| compound | symmetry | method | result |
|---|---|---|---|
| Bi2PdSr2 | C2/m | r²SCAN+rVV10 | density of states at the Fermi level 0.56 per eV per atom |
| As2Cs2InLi | Ibam | r²SCAN+rVV10 | average volume per atom 31 Å^3/atom |
| Si2Sr2Tl | Cmmm | DFT-r2SCAN | bare conduction-electron plasma energy E_p 4.40 eV; lowest of the three principal unscreened plasma energies 3.63 eV; lowest plasmon frequency 11.43 eV; localised surface plasmon Q factor (−ε_1/ε_2) for 633 nm light 0.03; opaque-surface solar absorptance α_sol 50 %; visible light transmittance of a 10 nm film 41 % |
| La2Zn2InGa | P3m1 | DFT-r2SCAN | lightness in the CIE L*a*b* color space 79; a* value 2; b* -5; chroma in the CIE L*a*b* colour space 6 |
| AuHfIr2 | P4/mmm | DFT-r2SCAN | avg. Im ε_inter for λ from 800 to 2500 nm 26 |
| AsRhZr | F-43m | DFT-r2SCAN | m_e* 0.65 m₀ |
| Mn5Sb | Cmmm | DFT-r2SCAN | elastic stiffness C11 132 GPa; elastic stiffness C12 41.7 GPa; elastic stiffness C13 42.5 GPa; elastic stiffness C22 92.7 GPa; elastic stiffness C23 44.5 GPa; elastic stiffness C33 128 GPa |
| HfPdAg | C2/m | DFT-r2SCAN | ρλ figure of merit along the worst transport axis 19.8 ×10⁻¹⁶ Ω m² |